| compound | space group | case | method | result |
|---|---|---|---|---|
| Pb4S2SeTe | P-1 | neutral v_Pb (next to 3 S and 3 Se), supercell size: 32 atoms | r2SCAN-L | theoretical largest spacing between adjacent energy levels near the Fermi level 1.030 eV; theoretical energy separation between the highest filled and lowest empty states 0.000 eV |
| Rh3Cu4Ni | Cmmm | - | SevenNet-l3i5 (machine-learned potential) | isotropic shear modulus μ (Hill approximation) 47.58 GPa; isotropic Young's modulus in the Voigt–Reuss–Hill (VRH) scheme 130.8 GPa; ω_max(Γ) of the simulation cell 241.3 cm^-1; mixing enthalpy with respect to Cmmm Rh3Ni5 and Cmmm Rh3Cu5 2.538 meV per atom; Poisson's ratio (Hill) 0.375; longitudinal sound speed in the polycrystalline material 4.850 km/s |